r²SCAN run on Ba4HfTi3O12 in No. 107, neutral point defect V_Hf, Hf-rich (remark: Another defect let the crystal relax to a form that is 4 meV per atom lower, so the crystal is unstable at 0 K) finished: unrelaxed formation energy = 18.07 eV, change of net moment = 2 μB
r2SCAN+U run on Sr3NiRhO6 in R-3c, neutral Sr vacancy, Sr-rich finished: unrelaxed formation energy = 7.77 eV, change of net moment = -2 μB
r²SCAN run on L10 NiCu in No. 123, neutral point defect V_Ni, Ni-rich finished: unrelaxed formation energy = 1.09 eV, change of net moment = -0.4 μB
r²SCAN run on Mn2GeS4 in Pnma, neutral Mn vacancy, site 4c at 0.27 0.25 -0.01, Mn-rich finished: unrelaxed formation energy = 3.42 eV, change of net moment = 4.9 μB